| compound | space group | case | functional | remark | result |
|---|---|---|---|---|---|
| monoclinic HfO2 | P21/c | vacancy of O next to a vacancy of O, on the O site with 3 Hf neighbours at a mean 2.08 Å and the O site with 3 Hf neighbours at a mean 2.08 Å, net spin 1 μB at charge +3 and 0 μB at charge +2 | HISS | the pair isn't bound at some charges; from an extrapolated curve; such barriers missed their lab check, and real ones can be far lower | classical activation energy for electron capture at charge +3, from the CC diagram 0.68 eV |
| wurtzite GaN | P63mc | F_{i}-Fe_{Ga}, M_tot = 3 μ_B at q = +1, M_tot = 4 μ_B at q = 0, metastable state at q = 0 | HISS | the same atoms are lower as another defect; may be a broken-symmetry spin state; the pair isn't bound at some charges; such barriers missed their lab check, and real ones can be far lower | classical barrier for hole capture at charge state 0 (configuration-coordinate diagram) 0.05 eV; Eb (Marcus), hole capture, q = 0 0.06 eV |
| 4H-SiC | P63mc | silicon-site vanadium complexed with carbon-site chlorine, on the quasi-cubic site of C and the quasi-cubic site of Si, net spin 2 μB at charge +2 and 3 μB at charge +1 | DFT (r2SCAN) | the spin is unsure; from an extrapolated curve; such barriers missed their lab check, and real ones can be far lower | classical barrier for hole capture at charge state +1 (configuration-coordinate diagram) 0.55 eV |
| alpha-quartz SiO2 | - | V_{O}-Al_{Si}, M_tot = 0 μ_B at q = +1, M_tot = 1 μ_B at q = 0, metastable state at q = +1 | DFT (r2SCAN) | it has rearranged away from the named sites; one charge is never the lowest (negative U); the carrier changes its orbital on the way; one vibration describes it poorly; such barriers missed their lab check, and real ones can be far lower | classical barrier for hole capture at charge state 0 (configuration-coordinate diagram) 0.00 eV; Eb (Marcus), hole capture, q = 0 0.00 eV |
| anatase TiO2 | - | Mg_{Ti} defect, total magnetic moment 1 μB for q = +1 and 0 μB for q = 0 | HISS | the same atoms are lower as another defect; the host also self-traps holes; such barriers missed their lab check, and real ones can be far lower | classical barrier for hole capture at charge state 0 (configuration-coordinate diagram) 0.01 eV; Eb (Marcus), hole capture, q = 0 0.01 eV |
| beta-Si3N4 | - | C_{Si}-B_{Si}, M_tot = 1 μ_B at q = 0, M_tot = 0 μ_B at q = -1, metastable state at q = -1 | hybrid DFT (HSE06) | the pair isn't bound at some charges; from an extrapolated curve; such barriers missed their lab check, and real ones can be far lower | classical barrier for hole capture at charge state -1 (configuration-coordinate diagram) 0.20 eV |
| bixbyite In2O3 | - | H_{i}-Mo_{In}, 6-coordinate In site, mean In–O bond length 2.19 Å, spin-only moments 1 μB (charge +3) and 2 μB (charge +2) | hybrid DFT (HSE06) | the pair isn't bound at some charges; the host also self-traps holes; from an extrapolated curve; such barriers missed their lab check, and real ones can be far lower | classical barrier for hole capture at charge state +2 (configuration-coordinate diagram) 0.28 eV; Eb (Marcus), hole capture, q = +2 0.21 eV |